Q: What does DD-RSH-CAM give for Ru replacing Ga (RuGa) in ordered Ga0.5Al0.5Sb (P-4m2) (ordered alloy)?
A: The zero phonon line (hole capture at charge -1) is 0.64 eV, the relaxation energy (hole capture at charge -1) is 0.15 eV, the mean phonon energy (hole capture at charge -1) is 20 meV, the lower bound on the Huang Rhys factor (hole capture at charge -1) is 7.8, the classical barrier to nonradiative capture (hole capture at charge -1) is 0.39 eV and the emission peak if radiative (hole capture at charge -1) is 0.49 eV.

Task: estimate the HSE06 result for vanadium replacing Zn in zinc telluride (ZnTe) (F-43m) (remark: this method missed its lab check on levels).
Answer: zero phonon line (electron capture at charge +1) 1.76 eV, relaxation energy (electron capture at charge +1) 0.29 eV, mean phonon energy (electron capture at charge +1) 18 meV, lower bound on the Huang Rhys factor (electron capture at charge +1) 16.8, classical barrier to nonradiative capture (electron capture at charge +1) 1.83 eV and emission peak if radiative (electron capture at charge +1) 1.47 eV